Calculations on monoclinic PbPu(AsO$_4$)$_2$ in #12 with r²SCAN yield an electron effective mass m* of 5.10 m_0. With r2SCAN+rVV10, we obtain for C8H14F3PS in P-1 an electron effective mass m* of 10.00 m_0.